r2SCAN run on GaAl4Sb5 (R3m) finished: mass per unit volume = 4.450 g cm⁻³, avg. NN distance r_NN = 2.669 angstrom, a = 4.363 angstrom, unit cell dimension c = 53.41 angstrom, mean distance between the antimony site and the 4 closest atoms = 2.671 angstrom
r2SCAN run on In5P2Bi3 (I-4m2) finished: mass per unit volume = 6.368 g cm⁻³, avg. NN distance r_NN = 2.734 angstrom, a = 4.520 angstrom, unit cell dimension c = 32.24 angstrom, mean distance between the bismuth site and the 4 closest atoms = 2.873 angstrom